First-principles data

According to r²SCAN+rVV10, IrNbO2Cl4 in C2/m has a volume per atom of 19.1 Å3/atom.
According to r2SCAN, CInZr2 MAX phase in P6_3/mmc has a volume per atom of 18.4 Å3/atom.
At the r2SCAN level, F3O3Tl3W in R3 shows a volume per atom of 18.5 Å3/atom.
At the r2SCAN level, Li2O5PSb in P4/ncc shows a volume per atom of 12.8 Å3/atom.
At the r²SCAN+rVV10 level, IInPb2S2 in P3m1 shows a volume per atom of 30.3 Å3/atom.
At the r2SCAN level, In2MgNi3 in P6/mmm shows a volume per atom of 16.7 Å3/atom.
According to r²SCAN+rVV10, Ba2Ge2Mg in P4/mbm has a volume per atom of 30.6 Å3/atom.
According to r²SCAN+rVV10, I3IrY3 in P2_1/m has a volume per atom of 31.8 Å3/atom.
According to r2SCAN, CrO6Sr2W in Fm-3m has a volume per atom of 12.0 Å3/atom.
At the HSE06 level, CsClF in I4/mmm shows a volume per atom of 29.7 Å3/atom.
At the r2SCAN level, AcBaH3 in P3m1 shows a volume per atom of 20.6 Å3/atom.
At the PBEsol level, CCuNb2 MAX phase shows a volume per atom of 13.7 Å3/atom.
At the r²SCAN+rVV10 level, Au3P2Rb3 in R-3m shows a volume per atom of 28.3 Å3/atom.
According to r²SCAN+rVV10, AgSn5As3P in R3m has a volume per atom of 23.2 Å3/atom.
At the r²SCAN+rVV10 level, HgO2Pb in Pnma shows a volume per atom of 18.3 Å3/atom.
At the r2SCAN level, Al2CaCu2 in I4/mmm shows a volume per atom of 17.7 Å3/atom.